LiScS2 in R-3m by DFT (r2SCAN) -> average volume per atom 18 A^3/atom
B4 Co19 Si8 in C2 by DFT (r2SCAN) -> formation enthalpy -0.3 eV/atom
N5 Ti1 Y4 in I4 by r2SCANh -> magnetization M 0.0 Bohr magnetons per atom
Ag2 Hg1 Sn1 Te4 in I-4 by r2SCAN+rVV10 -> average volume per atom 33 A^3/atom
Ba3Sc2WO9 in P-3m1, element: O by DFT (r2SCAN) -> mean O 1s core-level shift due to screening 1.33 eV
Ag1 N1 O3 in R-3c by HSE06 with spin-orbit coupling where it matters, over all directions -> electron effective mass 1.80 mₑ
Mg4 O5 Zn1 in C2/m by derived from HSE06, and from the study of self-trapping (r2SCAN, with the carrier's self-interaction removed), with any spin-orbit correction -> calculated conduction band minimum relative to the small hole polaron level, with any spin-orbit correction to Eg 3.78 eV
Al3 Fe1 Lu2 in R-3m, (11-23) facet by DFT (r2SCAN) -> work function Φ 3.8 eV
NaBiGeTe3 in P3m1 by r2SCAN+rVV10 -> average volume per atom 30 A^3/atom
As1 Ba24 O60 Sc23 in Pm by DFT (r2SCAN) -> average volume per atom 16 A^3/atom
Ge3Te4 in R-3m by r2SCAN+D4 -> G 6 GPa, elastic modulus 16 GPa
pyrargyrite Ag3SbS3 by hybrid DFT (HSE06) -> calculated VBM–CBM gap 1.5 eV; vs lab value: optical gap = 1.93 eV (pyrargite, single crystal, 300 K, absorption edge)
Al3 Sc2 in Fdd2 by DFT (r2SCAN) -> ρ_calc 2.95 g/cm3, formation energy with respect to competing phases 58 meV per atom, cohesive energy of the solid 4.22 eV/atom, DOS at the Fermi level 0.72 per eV per atom
H4 La2 Se1 in R-3m by DD-RSH-CAM with spin-orbit coupling -> calculated VBM–CBM gap 3.1 eV
In1 Sb1 Se1 in C2/m by r2SCAN+rVV10 -> formation enthalpy -0.3 eV/atom
Cd1 Mg2 S5 Zn2 in I-4m2, (101) facet by DFT (r2SCAN) -> surface energy σ 0.7 J/m^2
LaZn3As3 in Pnma by r2SCAN+rVV10 -> formation enthalpy -0.7 eV/atom
Ca1 Cd8 Hg3 S12 in P1 by HSEsol -> bandgap calculated with spin–orbit coupling (SOC) 1.71 eV, ρ_calc 5.30 g/cm3, formation energy with respect to competing phases 35 meV per atom
Ni1 Sn1 Zn1 in F-43m by DFT (r2SCAN) -> ρ_calc 7.93 g/cm3, formation energy with respect to competing phases 36 meV per atom, cohesive energy of the solid 3.29 eV/atom, DOS at the Fermi level 0.41 per eV per atom
Ag8 F28 Ni1 Sc4 Zn3 in P-1 by DFT (r2SCAN) -> average volume per atom 14 A^3/atom
Bi7 Ga16 Mo1 S32 in I4 by DFT (r2SCAN) -> G 21 GPa, elastic modulus 49 GPa
Bi2 Te3 in C2/m, (10-1) facet by r2SCAN+rVV10 (remark: perhaps lowered by a distortion) -> surface energy σ 0.2 J/m^2
Cd1 Mg1 Te4 Zn2 in I-42m by DFT (r2SCAN) -> energy cost of the most favourable interchange of two atoms of different species -0.06 eV
Al1 As1 S1 Zn1 in R3m by hybrid DFT (HSE06) -> calculated direct gap Eg^dir 2.27 eV, bandgap calculated with spin–orbit coupling (SOC) 2.17 eV